NaGaP [C2/m, no. 12] by r2SCAN => volume 21.3 Å^3/atom
Ge2AsS2 [C2/m, no. 12] by r2SCAN+rVV10 (remark: elastically unstable) => elastic stiffness constant C44 -7.8 GPa, elastic stiffness constant C55 6.7 GPa, elastic stiffness constant C66 10.9 GPa, elastic stiffness constant C15 2.8 GPa, elastic stiffness constant C25 0.1 GPa, elastic stiffness constant C35 2.8 GPa
BaSrMn2O5 [P4/mmm, no. 123] by r2SCAN+U => formation enthalpy -2.56 eV/atom
Hf8Bi [I4/mmm, no. 139] by r2SCAN => CIE 1976 lightness 77, color coordinate a* -2, CIE 1976 b* coordinate 2, chroma in the CIE L*a*b* colour space 3
Mg3Ni2RhIn3 [P-62m, no. 189] by r2SCAN => average partial charge on magnesium by Bader partitioning 1.56 e, average partial charge on nickel by Bader partitioning -0.82 e, average partial charge on rhodium by Bader partitioning -2.16 e, average partial charge on indium by Bader partitioning -0.29 e
HgIn2TeS3 [P1, no. 1] by r2SCAN+rVV10 => DOS-weighted average of E − E_VBM over occupied Te 5s states -10.46 eV, occupation n_5p per Te atom 4.3, DOS-weighted average of E − E_VBM over occupied Te 5p states -1.94 eV, occupation n_3p per S atom 4.7, DOS-weighted average of E − E_VBM over occupied S 3p states -2.44 eV
strontium copper borate [I-42m, no. 121] by r2SCAN => unsigned quadrupole coupling constant (QCC) of Cu 31.7 MHz, position of the highest-frequency peak in the copper NQR spectrum 16.0 MHz, B-site V_zz 2.59 ×10²¹ V/m², boron electric field gradient (EFG) asymmetry parameter 0.03, unsigned quadrupole coupling constant (QCC) of B 2.54 MHz, position of the highest-frequency peak in the boron NQR spectrum 1.27 MHz
UHBrCl [R3m, no. 160] by r2SCAN+rVV10 => occupation n_6d per U atom 1.8, DOS-weighted average of E − E_VBM over occupied U 6d states -5.06 eV, occupation n_5f per U atom 3.2, DOS-weighted average of E − E_VBM over occupied U 5f states -0.34 eV, occupation n_1s per H atom 1.1, DOS-weighted average of E − E_VBM over occupied H 1s states -4.49 eV
BaCa2MgRh [P4/mmm, no. 123] by r2SCAN => Ba-site V_zz 1.35 ×10²¹ V/m², barium electric field gradient (EFG) asymmetry parameter 0.00, unsigned quadrupole coupling constant (QCC) of Ba 7.72 MHz, position of the highest-frequency peak in the barium NQR spectrum 3.86 MHz, Ca-site V_zz -4.67 ×10²¹ V/m², calcium electric field gradient (EFG) asymmetry parameter 0.09
Rh9Ir2Cu [P4/mmm, no. 123] by r2SCAN => reflectance at 450 nm 75 %, reflectance at 550 nm 80 %, reflectance at 633 nm 81 %, reflectance at 650 nm 81 %
Rb2YGaCl6 [R-3, no. 148] by r2SCAN+rVV10 => Ga-site V_zz 1.03 ×10²¹ V/m², gallium electric field gradient (EFG) asymmetry parameter 0.00, unsigned quadrupole coupling constant (QCC) of Ga 4.26 MHz, position of the highest-frequency peak in the gallium NQR spectrum 2.13 MHz, Cl-site V_zz 4.13 ×10²¹ V/m², chlorine electric field gradient (EFG) asymmetry parameter 0.16
Zr7As4 [C2/m, no. 12] by r2SCAN => incompressibility 133 GPa
CsMnI2Br [I4cm] by r2SCAN+U+rVV10 => formation enthalpy -1.33 eV/atom
bis(methylammonium) hexafluorosilicate [C2/c, no. 15] by r2SCAN+rVV10 => ΔE(VB1–VB2) 0.00 eV
CaMg6Ga2 [P4/mmm, no. 123] by r2SCAN => incompressibility 43 GPa
CoNi2 [P21/m] by r2SCAN => ω_p 6.72 eV, Fermi-surface rms average of v_F 4.10 ×10⁵ m/s, λ × ρ_0 6.21 ×10⁻¹⁶ Ω m², lowest free-carrier plasma energy 6.30 eV, ω_p,max 7.30 eV, ρλ product along the best axis 4.81 ×10⁻¹⁶ Ω m²